Calculated properties

r²SCAN run on orthorhombic zinc silicate (space group Pbca, no. 61) finished: mean Bader basin volume V_Bader of Zn = 10.5 Å3, mean Bader basin volume V_Bader of Si = 2.8 Å3, mean Bader basin volume V_Bader of O = 14.2 Å3
r²SCAN+rVV10 run on monoclinic Ba₅TeS₄ (space group C2/m, no. 12) finished: bulk modulus B_0 = 42 GPa